ordered Hf0.75Ti0.25SSe (Cm, no. 8) was studied in r²SCAN+rVV10, where its CBM effective mass equals 0.68 m_0.
Within GGA-PBEsol, ordered Mg0.75Cd0.25Se0.25Te0.75 (Amm2, no. 38) is found to have a CBM effective mass of 0.15 m_0.
Nb2O5 (P21/m, no. 11) was studied in LDA (remark: doubtful), where its CBM effective mass equals 0.97 m_0. Measurements on Nb2O5 (α) find an electron mass of 4 m_e (oxygen-deficient, n-type, Seebeck effect).
ordered ZnTe0.25Se0.75 (R-3m, no. 166) was studied in r²SCAN+D3(BJ), where its CBM effective mass equals 0.22 m_0.
ordered KSn2Se2.5S1.5 (P1, no. 1) was studied in GGA-PBEsol, where its CBM effective mass equals 0.62 m_0.
ZnBeTe2 (I-42d, no. 122) was studied in r²SCAN+SOC, where its CBM effective mass equals 0.35 m_0.
Within GGA-PBEsol, BaNa2SiSe4 (I-42m, no. 121) is found to have a CBM effective mass of 0.43 m_0.
A 2D slab of ordered WSe1.5Te0.5 (P2/m, no. 10) (2L) was studied in rVV10 (remark: doubtful), where its CBM effective mass equals 0.52 m_0.
half-Heusler NiZrGe was studied in r²SCAN+rVV10, where its CBM effective mass equals 0.70 m_0.
ordered MgTa2Se1.5S2.5 (Pm, no. 6) was studied in GGA-PBEsol (remark: doubtful: the gap is so narrow that the bands may be inverted), where its CBM effective mass equals 0.63 m_0.
A 2D slab of ordered Sb2SSe0.5Te1.5 (Cm, no. 8) (layer number N = 1) was studied in rVV10, where its CBM effective mass equals 0.12 m_0.
Within WC, ordered SrTe1.5Se1.5 (Cm, no. 8) (remark: doubtful) is found to have a CBM effective mass of 0.26 m_0.
ordered Mg0.25Cd0.5Zn0.25S (R3m, no. 160) was studied in HISS, where its CBM effective mass equals 0.22 m_0.
BaNa4As2 (R-3m, no. 166) was studied in r²SCAN, where its CBM effective mass equals 0.13 m_0.
Within GAM, MgI2 (P3m1, no. 156) is found to have a CBM effective mass of 0.55 m_0.
Within r²SCAN+SOC, ordered BaAgCuSe1.5S0.5 (Cm, no. 8) (remark: doubtful) is found to have a CBM effective mass of 0.49 m_0.